First-principles data

Q: What does rev-vdW-DF2 give for the dissociation of PH3* into PH2* and H* on Si-terminated hexagonal MoSi2(10-11)?
A: The dTS(P-H), breaking bond is 1.74 Å, the imaginary frequency of the transition state (magnitude, rigid slab) is 769 cm-1, the net Bader charge on the adsorbate in the activated complex is -0.30 e and the zero-point vibrational energy correction to the forward reaction barrier is -0.12 eV.